DFT results

formula; symmetry; case; functional; bulk modulus B [GPa]; measured
SrCaS2; P4/mmm; -; LDA; 62; -
zincblende zinc monosulfide; -; +4.5% shear strain between [001] and [110]; PBEsol; 80; unstrained ZnS (sphalerite, F-43m): bulk modulus 76.9 GPa